DFT results

* KLi2As (R-3m): r2SCANh calculated band gap Eg 1.30 eV
* ZrSeS (P-3m1): HSE06 hybrid DFT calculated band gap Eg 1.32 eV [experimental value: band gap 1.46 eV (single crystal, n-type, approximate)]
* Zr2Te3Cl4 (Cm): HSE06 hybrid DFT calculated band gap Eg 1.92 eV
* hexagonal LiIO3: HSE06 hybrid DFT calculated band gap Eg 5.10 eV [experimental value: band gap 4.0 eV (298 K)]